Computed values

| Compound | Symmetry | Case | Functional | Remark | Result |
|---|---|---|---|---|---|
| W substituting for Ru at the coincidence interface of RuAl(110) with Si-terminated 3C-SiC(111) | - | one solute atom per 1.64 nm², matched at 13:20 surface cells, rotated by 16.1°, SiC strained by 0.8% and -1.3% | DFT-r2SCAN | not checked against measurements; an idealized interface, with no sites tried inside the SiC; the host has moments that may be an artifact; includes a transfer of charge that parted faces wouldn't have | FS segregation energy on the SiC side of the fracture with respect to substitutional solute in bulk RuAl (negative favors segregation) 1.87 eV |
| Nb3Al | Pm-3n | free-standing 0.86 nm diameter [110] nanowire, 24 atoms per repeat, as Al6Nb18, 300 K, current along the wire, by projection on atomic spheres | DFT-r2SCAN | magnetic here, unlike the bulk, perhaps spuriously; functionals differ widely on its moments | relative contribution of under-coordinated atoms to the ballistic conductance 93.0 % |
| bare AlN(10-10) | - | ordered monolayer of the carboxylic acid C12H24O2 (R-COOH → RCOO* + H*, R = undecyl, H* on a surface anion) | BEEF-vdW on rev-vdW-DF2 geometries | this kind of calculation missed its lab check | surface coverage that minimizes the energy per molecule (out of 2.59, 3.24 and 4.32) 3.24 molecules/nm² |
| amorphous indium-gallium oxide (1:5 In:Ga) | - | O atom (of a hydroxyl; neighbours Ga at 1.92 Å (which has 5 O), In at 2.12 Å (5 O); H at 0.968 Å; 0.97 Å from the defect) at an O vacancy holding two H (charge +2; as one H on metal and a hydroxyl; the missing O was bonded to 3 Ga; nearest metals Ga at 1.9 Å, Ga at 1.9 Å, Ga at 3.1 Å, Ga at 3.8 Å and Ga at 3.9 Å) | r2SCAN ΔSCF | a learned potential made the glass; without the cell's charged background, about 0.2 eV higher per unit of positive charge | ΔBE(O 1s) relative to the O mean in the defect-free film 1.95 eV |